1. indium(I) chloride (space group Cmcm), (001) surface plane, 20.3 Å film: r2SCAN conduction band minimum below the vacuum level 3.23 eV
2. Sc2O2S (space group P63/mmc), Ti substituting for Sc, 25% Ti: PBEsol lattice parameter along the a axis 3.483 Å, c-axis lattice parameter 12.31 Å, avg. dopant–NN distance (4 neighbors) 2.062 Å, volumetric strain based on volume per atom -2.633 %
3. lithium bismuthide (space group P63/mmc), Vac_Bi^0, 24-atom cell: PBE+D3 (remark: doubtful: the moment doesn't fit the electron count, so bands are partly filled on this k-mesh) net magnetic moment of the simulation cell (spin only) 0.779 μ_B, largest single-site spin moment (m_max) 0.011 μ_B
4. FeCo2, (001)-cut slab, about 8 Å thick ({0001} on the underlying hexagonal axes): PBEsol D(E) averaged from about 0.2 eV below to about 0.2 eV above E_F 1.031 states/eV per atom, spin polarization around the Fermi energy -57.77 %, largest single-site spin moment (m_max) 2.688 μ_B
5. ScVSn2 (space group Pmn21), (100) surface, 6.4 Å film: LDA D(E) averaged from about 0.2 eV below to about 0.2 eV above E_F 0.709 states/eV per atom
6. rhenium nitride tetrachloride (space group I4), W_Re, 1 in 4: LDA (remark: doubtful: it includes the strain energy of another functional's geometry) substitutional energy -0.25 eV
7. LuOBiS2 (space group P4/nmm), freestanding sheet, 2 layers: HSE06@PBE theoretical bandgap 0.92 eV
8. vacancy-ordered double perovskite potassium hexabromoplatinate(IV) (space group Fm-3m), (111) surface plane, 6.1 Å film: PBE conduction band minimum below the vacuum level 4.72 eV